Simulation summary

La₂Ag₄In₅ (Immm, No. 71) | r2SCAN | interband part of Im ε(ω) at a photon energy of 3 eV: 13 | interband part of Im ε(ω) at a photon energy of 5 eV: 5.6
Y₃PdZn₃Si₂ (P6̄2m, No. 189) | r2SCAN | interband part of Im ε(ω) at a photon energy of 3 eV: 15 | interband part of Im ε(ω) at a photon energy of 5 eV: 8.7
KYGeSe₃ (P2₁/m, No. 11) | r2SCAN + spin-orbit coupling | Eg (r2SCAN+SOC): 1.18 eV
SrZn₂Al₄ (Cmmm, No. 65) | r2SCAN | unscreened intraband plasma energy: 6.26 eV | minimum Drude plasma frequency over polarization directions: 4.05 eV | lowest bulk plasmon energy: 13.03 eV | Q_LSP (−ε′/ε″) at 633 nm: 0.52 | total solar absorptance of an opaque surface: 28 % | luminous transmittance of a 10 nm thick film: 14 %
YCuIn2 (I4/mmm) | r2SCAN | ⟨V_Bader⟩(Y): 16.1 Å^3 | ⟨V_Bader⟩(Cu): 17.8 Å^3 | ⟨V_Bader⟩(In): 25.8 Å^3
Ca₄(CN₂)N₂ (Pnma, No. 62) | r2SCAN | bulk modulus B: 72 GPa
Tl₂AgSbSe₄ (C2, No. 5) | r2SCAN+rVV10 | convex hull distance ΔE_hull: 41 meV/atom | cohesive energy per atom: 2.96 eV/atom | D_calc: 6.77 g cm⁻³ | DFT+SOC formation energy: -0.235 eV/atom
ScNbFe4 (F-43m) | r2SCAN | bulk modulus B: 136 GPa